Formula, Method, Remark, Surface stress change [N/m]
"Cl/H-terminated Si(111) (Cl:H = 2:1, ε = −2.5%)", PBEsol, counted from the hydrogen-terminated face, -0.0572
"P/Cl-terminated Ge(111) (P:Cl = 2:1, ε = +0.5%)", VASP (PBE), counted from the hydrogen-terminated face, 2.95